Crystal  Space group  Case  measured  Theory  Remark  Result
Mo3Ta2ZrC6  No. 10  -  -  PBE  -  density of states N(E) averaged over approximately EF ± 0.4 eV 0.416 states/eV per atom
ordered PtS0.8Se1.2  No. 1  neutral Pt-site vacancy (site 4 of 5), cell size N_atoms = 30  -  optB88-vdW  -  density of states N(E) averaged over approximately EF ± 0.4 eV 0.328 states/eV per atom
TaTiCN  No. 160  vanadium at the Ti position, site fraction 1/13  -  r2SCAN+D3(BJ)  -  density of states N(E) averaged over approximately EF ± 0.4 eV 0.317 states/eV per atom
iron palladium  No. 194  -  FePd (CuAu type, P4/mmm): ordered moment = 2.9 μB (for Fe, ordered state)  PBEsol  -  density of states N(E) averaged over approximately EF ± 0.4 eV 0.966 states/eV per atom; spin polarization near EF -62.03 %; maximum site-projected spin moment 2.840 μB
PtCuAsS2  Cmc21  -  -  optB88-vdW  doubtful: the average over energy may be far from the value at the Fermi level itself, and can even change the other way  density of states N(E) averaged over approximately EF ± 0.4 eV 0.212 states/eV per atom
CoFeTi2  No. 123  -  -  AM05  -  density of states N(E) averaged over approximately EF ± 0.4 eV 0.811 states/eV per atom; spin polarization near EF 23.65 %; maximum site-projected spin moment 0.703 μB
Ni2CoS4  No. 141  Bi at the Co position, site fraction 1/4  -  PBE  -  density of states N(E) averaged over approximately EF ± 0.4 eV 0.627 states/eV per atom; spin polarization near EF -1.60 %; total spin magnetic moment of the cell 0.632 μB; maximum site-projected spin moment 0.610 μB
CaCu5-type Co5Y  -  -  ordered moment = 1.77 μB (CaCu5 type, for Co, 2c site, neutron diffraction)  LDA  -  density of states N(E) averaged over approximately EF ± 0.4 eV 1.368 states/eV per atom; spin polarization near EF -69.81 %; maximum site-projected spin moment 1.487 μB
IrRu5  No. 187  Ag at the Ru position (site 2 of 3), 20% Ag doping  -  PBEsol  doubtful: the average over energy may be far from the value at the Fermi level itself, and can even change the other way  density of states N(E) averaged over approximately EF ± 0.4 eV 0.909 states/eV per atom
NbSSe  P3m1  neutral Cu interstitial, 36-atom cell  -  PBE  doubtful  density of states N(E) averaged over approximately EF ± 0.4 eV 0.663 states/eV per atom
ordered Sn0.5Ge0.5Se2  No. 164  -  -  PBE+rVV10L  doubtful  density of states N(E) averaged over approximately EF ± 0.4 eV 0.249 states/eV per atom
Mo3PtTe8  No. 25  -  -  r2SCAN+rVV10  -  density of states N(E) averaged over approximately EF ± 0.4 eV 0.365 states/eV per atom
Ta6In5  P63/mmc  neutral In vacancy (next to 2 In and 6 Ta), 44-atom cell  -  r2SCAN  doubtful: the average over energy may be far from the value at the Fermi level itself, and can even change the other way  density of states N(E) averaged over approximately EF ± 0.4 eV 0.503 states/eV per atom
HfZrC2  R-3m  -  -  AM05  -  density of states N(E) averaged over approximately EF ± 0.4 eV 0.141 states/eV per atom
CdPt6Li  No. 123  -  -  r2SCAN  -  density of states N(E) averaged over approximately EF ± 0.4 eV 0.666 states/eV per atom
Sn3SiGe2  No. 44  -  -  PBEsol  -  density of states N(E) averaged over approximately EF ± 0.4 eV 0.126 states/eV per atom; enthalpy of mixing ΔH_mix from the I-4m2 end members SnGe and SnSi 7.882 meV/atom
TaNb5N6  R32  -  -  SCAN  -  density of states N(E) averaged over approximately EF ± 0.4 eV 0.092 states/eV per atom
WTa7  No. 229  neutral W-site vacancy, cell size N_atoms = 32  -  PBE  -  density of states N(E) averaged over approximately EF ± 0.4 eV 1.199 states/eV per atom
ordered Sn0.3125Ge0.6875  No. 25  -  -  PBEsol  doubtful  density of states N(E) averaged over approximately EF ± 0.4 eV 0.074 states/eV per atom
orthorhombic platinum silicide  No. 62  Ge at the Si position, 25% Ge doping  -  PBE  -  density of states N(E) averaged over approximately EF ± 0.4 eV 0.260 states/eV per atom
3R-CaSi2  R-3m  neutral Ca vacancy, under -1.2% of biaxial strain in the (0001) plane, 48-atom cell  -  WC  -  density of states N(E) averaged over approximately EF ± 0.4 eV 0.186 states/eV per atom
iron carbide  No. 62  -  -  PBEsol  -  density of states N(E) averaged over approximately EF ± 0.4 eV 0.973 states/eV per atom; spin polarization near EF -3.15 %; maximum site-projected spin moment 1.722 μB
hexagonal close-packed aluminum  -  neutral N interstitial, cell size N_atoms = 36  -  PBE+D3(BJ)  -  density of states N(E) averaged over approximately EF ± 0.4 eV 0.386 states/eV per atom
Y3Si2I  No. 164  Sb at the Si position, site fraction 1/8  -  PBEsol  -  density of states N(E) averaged over approximately EF ± 0.4 eV 0.284 states/eV per atom
vanadium disulfide  No. 164  -  -  r2SCAN+rVV10  -  density of states N(E) averaged over approximately EF ± 0.4 eV 0.581 states/eV per atom
Al6Cu2Pt  No. 164  Si at the Al position (next to 1 Cu and 3 Pt), 16.7% Si doping  -  PBE  -  density of states N(E) averaged over approximately EF ± 0.4 eV 0.286 states/eV per atom
Li2Si  No. 166  neutral Li-site vacancy (13-fold site), cell size N_atoms = 24  -  PBEsol  -  density of states N(E) averaged over approximately EF ± 0.4 eV 0.190 states/eV per atom
PtCo3Ni4  No. 123  -  -  SCAN  -  density of states N(E) averaged over approximately EF ± 0.4 eV 0.939 states/eV per atom; spin polarization near EF -64.46 %; maximum site-projected spin moment 1.959 μB
ordered PtSSe0.5Te0.5  No. 156  -  -  rev-vdW-DF2  -  density of states N(E) averaged over approximately EF ± 0.4 eV 0.263 states/eV per atom
Al5NbTi2  No. 25  neutral Nb-on-Al antisite defect (site 2 of 5), cell size N_atoms = 32  -  PBEsol  -  density of states N(E) averaged over approximately EF ± 0.4 eV 0.585 states/eV per atom
ReWO6  No. 123  -  -  r2SCAN  doubtful  density of states N(E) averaged over approximately EF ± 0.4 eV 0.167 states/eV per atom
ordered W0.5Mo0.5  No. 47  -  -  WC  -  density of states N(E) averaged over approximately EF ± 0.4 eV 0.541 states/eV per atom